First-principles data

| Compound | Space group | System | Functional | Remark | Result |
|---|---|---|---|---|---|
| CaScNi2Al4 | Amm2 | (010) surface, 6.0 Å film | PBEsol | - | density of states within about 0.2 eV of the Fermi energy 0.792 states/eV per atom |
| GeSbSe₃ | R3̄, #148 | - | r2SCAN+D3(BJ) | - | crystal density 5.355 g cm⁻³; average nearest-neighbor distance ⟨d_NN⟩ 2.478 Å; unit-cell edge length a 6.767 Å; Ge–neighbour distance averaged over the 4 closest atoms 2.373 Å |
| Zn₂CuTa | P4mm, #99 | Hg dopant on a Zn site (next to 4 Ta and 8 Zn), 1 in 16 | r2SCAN | - | unit-cell edge length a 2.829 Å; unit cell dimension c 7.212 Å; mean dopant-site bond length (CN = 12) 2.835 Å; volumetric strain based on volume per atom 1.657 % |
| Co₂Mo | P6₃/mmc, #194 | (101̄0) facet, 4.0 Å film | HSE06 | doubtful: it includes the strain energy of another functional's geometry | surface formation energy 1.30 J m-2 |
| ordered Sr₀.₂₅Ca₀.₇₅Zn₂ | Cm, #8 | neutral N interstitial, 36-atom cell | r2SCAN | - | displacement d_max of the most displaced host atom 0.361 Å |
| Rh4BiP3S4 | R3 | - | SCAN+rVV10 | - | E_onset (α = 10 μm⁻¹) 1.729 eV; 589 nm reflectivity 49.85 %; 589 nm refractive index 5.278; extinction coefficient at 589 nm 1.639; 193 nm refractive index 1.634; extinction coefficient at 193 nm 2.200 |
| FeMnAs | P6̄2m, #189 | (101̄0) facet, 21.4 Å film | r2SCAN+rVV10 | doubtful: it includes the strain energy of another functional's geometry | surface formation energy 1.64 J m-2 |
| InTi₂Hf₃ | Cmmm, #65 | (010) facet, 19.8 Å film | r2SCAN | - | surface formation energy 2.16 J m-2 |
| ZnSnTe₂ | P6₃mc, #186 | freestanding sheet, 1 layer | r2SCAN+D3(BJ) | doubtful | electron affinity (EA) 4.69 eV |
| Hf3TiNi4Ga2Bi2 | C2 | - | HSE06 | - | Hf–neighbour distance averaged over the 10 closest atoms 2.831 Å; Ti–neighbour distance averaged over the 10 closest atoms 2.807 Å |
| UOTe | P4/nmm | Cl substituting for O, 1 in 8 | HSE03 | - | net magnetic moment of the simulation cell (spin only) 17 μB; max. atomic spin moment m_s 1.783 μB |
| Sn₂Pt₄LaCa | P6̄m2, #187 | In dopant on a Sn site, 1 in 8 | HISS | - | density of states within about 0.4 eV of the Fermi energy 0.396 states/eV per atom |
| Mo₂NbSe₂Te₄ | P3m1, #156 | I dopant on a Te site (site 3 of 4), 1 in 16 | HISS | doubtful: the cells may differ in a second way, such as a distortion that only some of them made, so their differences needn't come from the stated change | density of states within about 0.4 eV of the Fermi energy 0.286 states/eV per atom |
| Ba2AuP | Fm-3m | (110) surface, 11.0 Å film | HSE03 | - | IP 3.10 eV |
| CdBa₂H₆ | I4/mmm, #139 | neutral H-site vacancy (12-fold site), 45-atom cell | AM05 | - | net magnetic moment of the simulation cell (spin only) 1 μB; max. atomic spin moment m_s 0.181 μB |
| Pd₂Nb | I4/mmm, #139 | (110) facet, 9.4 Å film | LDA (VWN) | doubtful: it includes the strain energy of another functional's geometry | surface formation energy 2.08 J m-2 |
| Al₃PAs₂ | Cmc2₁, #36 | (100) facet, 11.9 Å film | HSE06 | - | electron affinity (EA) 3.64 eV |
| Ba₄AsSe₂ | Cmcm, #63 | - | vdW-DF-cx | - | density of states within about 0.4 eV of the Fermi energy 0.536 states/eV per atom |
| AgSO₄ | I4̄, #82 | (100) facet, 11.7 Å film | MS-PBEl | doubtful: it includes the strain energy of another functional's geometry | surface formation energy 0.10 J m-2 |
| GaNi₂Fe₄Mn | Amm2, #38 | - | PET-OMat-S (machine-learned potential) | - | atomic volume 11.6 Å^3/atom |
| Ru₅Cr | Cm, #8 | (010) facet, 8.0 Å film | r2SCAN | - | density of states within about 0.2 eV of the Fermi energy 1.132 states/eV per atom |
| In2Al2BAs3P2 | Cm | - | r2SCAN | - | average electron effective mass 0.39 m_0 |
| InSb₂Se | P1̄, #2 | - | r2SCAN | - | theoretical band gap E_g 0.94 eV |
| Al₂Ti | P6₃/mmc, #194 | - | r2SCAN | - | density of states within about 0.4 eV of the Fermi energy 0.436 states/eV per atom |